Calculated properties

Task: estimate the r²SCAN-D4//PBE0-D3(BJ) result for the gas-phase reaction Ru(CO)3 → Ru(CO)2 + CO (remark: this method missed its lab check; a ground state's spin is unsure).
Answer: reaction enthalpy for bond cleavage at 298 K 185.5 kJ/mol

Q: What does ωB97M(2)//PBE0-D3(BJ) give for the gas-phase reaction MoCl5(OSiMe3) → MoCl5 + OSiMe3 (remark: not checked against measurements)?
A: The reaction enthalpy for bond cleavage at 298 K is 266.7 kJ/mol.

Q: What does PBE0-D3(BJ) give for the gas-phase reaction Pb(NEt2)4 → Pb(NEt2)3 + NEt2 (remark: not checked against measurements)?
A: The reaction enthalpy for bond cleavage at 298 K is 90.8 kJ/mol and the ΔrS(298 K, 1 bar) is 220 J/(mol K).

Q: What does CCSD(T)//PBE0-D3(BJ) give for the gas-phase reaction B(NMe2)2(OH) → B(NMe2)(OH) + NMe2 (remark: not checked against measurements)?
A: The reaction enthalpy for bond cleavage at 298 K is 457.9 kJ/mol.

Q: What does CCSD(T)//PBE0-D3(BJ) give for the gas-phase reaction La(SiMe3)Cl2 → LaCl2 + SiMe3 (remark: not checked against measurements)?
A: The reaction enthalpy for bond cleavage at 298 K is 230.2 kJ/mol.

Task: estimate the ωB97M(2)//PBE0-D3(BJ) result for the gas-phase reaction AsMe2Cl → AsMe2 + Cl.
Answer: reaction enthalpy for bond cleavage at 298 K 339.2 kJ/mol

Q: What does ωB97M(2)//PBE0-D3(BJ) give for the gas-phase reaction W(CO)5(PMe3) → W(CO)4(PMe3) + CO (remark: this method missed its lab check)?
A: The reaction enthalpy for bond cleavage at 298 K is 199.0 kJ/mol.

Q: What does CCSD(T)//PBE0-D3(BJ) give for the gas-phase reaction SeHMe → SeH + Me?
A: The reaction enthalpy for bond cleavage at 298 K is 262.4 kJ/mol.

Q: What does r²SCAN-D4//PBE0-D3(BJ) give for the gas-phase reaction V(NiPr2)4 → V(NiPr2)3 + NiPr2 (remark: not checked against measurements)?
A: The reaction enthalpy for bond cleavage at 298 K is 211.8 kJ/mol.

Q: What does r²SCAN-D4//PBE0-D3(BJ) give for the gas-phase reaction Cr(PF3)5 → Cr(PF3)4 + PF3 (remark: this method missed its lab check)?
A: The reaction enthalpy for bond cleavage at 298 K is 182.5 kJ/mol.

Task: estimate the r²SCAN-D4//PBE0-D3(BJ) result for the gas-phase reaction SiMe3Cl → SiMe2Cl + Me.
Answer: reaction enthalpy for bond cleavage at 298 K 358.8 kJ/mol

Q: What does r²SCAN-D4//PBE0-D3(BJ) give for the gas-phase reaction InMe2(OiPr) → InMe2 + OiPr (remark: not checked against measurements)?
A: The reaction enthalpy for bond cleavage at 298 K is 317.2 kJ/mol.

Task: estimate the ωB97M(2)//PBE0-D3(BJ) result for the gas-phase reaction Co(CO)2(NO)(NCMe) → Co(CO)(NO)(NCMe) + CO (NCMe: acetonitrile) (remark: this method missed its lab check; the functionals disagree widely).
Answer: reaction enthalpy for bond cleavage at 298 K 190.1 kJ/mol

Task: estimate the ωB97M-V//PBE0-D3(BJ) result for the gas-phase reaction Cu(hfac)(vtms) → Cu(vtms) + hfac (hfac: hexafluoroacetylacetonato, vtms: vinyltrimethylsilane) (remark: not checked against measurements).
Answer: reaction enthalpy for bond cleavage at 298 K 499.1 kJ/mol, Gibbs free energy of reaction at 298 K and 1 bar 430 kJ/mol, Gibbs free energy of reaction at 500 K and 1 bar 382 kJ/mol and Gibbs free energy of reaction at 700 K and 1 bar 334 kJ/mol

Task: estimate the ωB97M-V//PBE0-D3(BJ) result for the gas-phase reaction W(PF3)5 → W(PF3)4 + PF3 (remark: this method missed its lab check).
Answer: reaction enthalpy for bond cleavage at 298 K 187.3 kJ/mol, Gibbs free energy of reaction at 298 K and 1 bar 141 kJ/mol, Gibbs free energy of reaction at 500 K and 1 bar 107 kJ/mol and Gibbs free energy of reaction at 700 K and 1 bar 74 kJ/mol

Task: estimate the CCSD(T)//PBE0-D3(BJ) result for the gas-phase reaction TaCl5(NH3) → TaCl5 + NH3 (remark: not checked against measurements).
Answer: reaction enthalpy for bond cleavage at 298 K 116.4 kJ/mol

Task: estimate the ωB97M(2)//PBE0-D3(BJ) result for the gas-phase reaction BiMe2Br → BiMe2 + Br (remark: not checked against measurements).
Answer: reaction enthalpy for bond cleavage at 298 K 279.5 kJ/mol

Q: What does ωB97M(2)//PBE0-D3(BJ) give for the gas-phase reaction BHF2 → BF2 + H (remark: not checked against measurements)?
A: The reaction enthalpy for bond cleavage at 298 K is 454.3 kJ/mol.

Task: estimate the CCSD(T)//PBE0-D3(BJ) result for the gas-phase reaction SnMe3(OMe) → SnMe3 + OMe (remark: not checked against measurements).
Answer: reaction enthalpy for bond cleavage at 298 K 349.4 kJ/mol

Task: estimate the ωB97M-V//PBE0-D3(BJ) result for the gas-phase reaction GaCp3 → GaCp2 + Cp (remark: not checked against measurements; a species has a lower, rearranged form).
Answer: reaction enthalpy for bond cleavage at 298 K 246.7 kJ/mol, Gibbs free energy of reaction at 298 K and 1 bar 182 kJ/mol, Gibbs free energy of reaction at 500 K and 1 bar 137 kJ/mol and Gibbs free energy of reaction at 700 K and 1 bar 93 kJ/mol

Q: What does ωB97M-V//PBE0-D3(BJ) give for the gas-phase reaction AuMe3(C2Me2) → AuMe3 + butyne (C2Me2: 2-butyne, butyne: 2-butyne) (remark: this method missed its lab check)?
A: The reaction enthalpy for bond cleavage at 298 K is 87.9 kJ/mol, the Gibbs free energy of reaction at 298 K and 1 bar is 37 kJ/mol, the Gibbs free energy of reaction at 500 K and 1 bar is 3 kJ/mol and the Gibbs free energy of reaction at 700 K and 1 bar is -29 kJ/mol.

Q: What does r²SCAN-D4//PBE0-D3(BJ) give for the gas-phase reaction GaMe3(CO) → GaMe3 + CO (remark: this method missed its lab check)?
A: The reaction enthalpy for bond cleavage at 298 K is 21.2 kJ/mol.

Q: What does PBE0-D3(BJ) give for the gas-phase reaction AlMeF2 → AlMeF + F (remark: not checked against measurements)?
A: The reaction enthalpy for bond cleavage at 298 K is 634.1 kJ/mol and the ΔrS(298 K, 1 bar) is 146 J/(mol K).

Q: What does ωB97M-V//PBE0-D3(BJ) give for the gas-phase reaction NbCl5(AsH3) → NbCl5 + AsH3 (remark: not checked against measurements)?
A: The reaction enthalpy for bond cleavage at 298 K is 40.7 kJ/mol, the Gibbs free energy of reaction at 298 K and 1 bar is -4 kJ/mol, the Gibbs free energy of reaction at 500 K and 1 bar is -36 kJ/mol and the Gibbs free energy of reaction at 700 K and 1 bar is -67 kJ/mol.